Computed values

## FeCo$_{5}$ in #12
r2SCAN results
per-atom electron population of the occupied Fe(3d) states: 6.7
E$_{F}$-referenced center of mass of the occupied Fe 3d partial DOS: -3.35 eV
per-atom electron population of the occupied Co(3d) states: 7.7
E$_{F}$-referenced center of mass of the occupied Co 3d partial DOS: -3.19 eV

## Sc$_{4}$CuAl$_{3}$ in #123
r2SCAN results
ΔE$_{f}$: -0.42 eV atom⁻¹

## ZnSc2VO6 in P1
r2SCAN+U results
conduction-band effective mass at 5° from [10$\bar{1}$]: 3.2 m_0
conduction-band effective mass at 15° from [1$\bar{1}$1]: 4.0 m_0
conduction-band effective mass at 18° from [111]: 6.1 m_0

## Rh$_{7}$Pt$_{5}$ in #12
r2SCAN results
avg. Im ε$_{inter}$ for λ from 800 to 2500 nm: 62

## C6H4N2O7U in P212121
r2SCAN+rVV10 results
energy separation between the two highest valence bands: 0.00 eV

## Hf$_{2}$ZrCu$_{4}$Ge$_{4}$ in #71
r2SCAN results
ΔE$_{f}$: -0.45 eV atom⁻¹

## Rb$_{3}$PrNd$_{2}$Te$_{6}$ in #12
r2SCAN+rVV10 results
shortest Nd–Te bond length: 3.19 angstrom
shortest Pr–Te bond length: 3.21 angstrom
shortest Rb–Te bond length: 3.62 angstrom

## C$_{8}$H$_{18}$N$_{2}$S in #2
r2SCAN+rVV10 results
electron effective mass for density of states calculations: 5.9 m_0
N$_{C}$ (300 K): 3.6e+20 cm⁻³
spacing of the two lowest CBs: 0.56 eV
effective mass of holes: 26 m_0
m*$_{DOS}$,h: 15 m_0
valence band effective density of states N$_{v}$ at 300 K: 1.5e+21 cm⁻³

## Zr$_{2}$Al$_{5}$Si in #55
r2SCAN results
Bader partial charge averaged over Zr sites: 0.93 e
Bader partial charge averaged over Al sites: -0.09 e
Bader partial charge averaged over Si sites: -1.42 e

## Pb(O$_{2}$)Br$_{2}$ in #12
r2SCAN+rVV10 shifted to the HSE06 gap results
direct absorption edge (α = 1 μm⁻¹): 3.94 eV
computed onset–gap separation (E$_{onset}$ − E$_{gap}$): 0.37 eV
direct absorption edge (α = 10 μm⁻¹): 4.91 eV
direct contribution to the absorption coefficient at 589 nm: 0.00 per μm
theoretical maximum power conversion efficiency of a 0.5 μm thick solar cell from direct absorption: 0.0 %

## Ca$_{4}$Pd$_{3}$Bi$_{8}$ in #115
r2SCAN+rVV10 results
Fermi-level density of states: 0.53 per eV per atom

## NdY3S6 in P21/m
r2SCAN shifted to the HSE06 gap results
refractive index at 589 nm in a direction 3° from the a axis: 2.62
index of refraction along b at a wavelength of 589 nm: 2.65
589 nm index of refraction with vibration direction nearly normal to (001): 2.66

## OsO$_{2}$F$_{3}$ in #14
r2SCAN+rVV10 results
average Bader volume of Os: 9.8 Å^3
average Bader volume of O: 14.1 Å^3
average Bader volume of F: 13.2 Å^3

## Rb2CrCl4 in I4/mmm
r2SCAN+U+rVV10 results
shear modulus G: 9.7 GPa
elastic modulus: 25.8 GPa
Poisson's ratio: 0.33
D$_{calc}$: 3.06 g/cm³
bulk modulus: 25.0 GPa
elastic anisotropy (universal index): 1.7
experimental value: Rb2CrCl4 (phase not stated): density = 2.91 g/cm³

## MnCoB2 in Amm2
r2SCAN results
absorption cross section per unit volume of a small sphere in water from 400 to 700 nm: 15 μm²/μm³
absorption cross section per unit volume of a small sphere in water from 700 to 1350 nm: 5.9 μm²/μm³

## Fe$_{16}$SiC$_{4}$ in #12
r2SCAN results
worst-axis ρ$_{0λ}$: 18.9 ×10⁻¹⁶ Ω m²
transport spin polarization P$_{t}$: 53 %